DFT results

formula & space group & case & functional & result \\
\hline
intermetallic Ru3Zn & Pmmm, orthorhombic & - & HISS & wavenumber of the lowest-lying optical phonon at the Brillouin zone centre (negative if imaginary) 119.8 cm⁻¹ \\
intermetallic ScPtPd2 & P4/mmm, tetragonal & at 10 GPa & DFT (r2SCAN) & electronic density of states near the Fermi level (within about 0.2 eV) 0.658 states/eV per atom; mean carrier speed at the Fermi energy 4.040 10⁵ m/s \\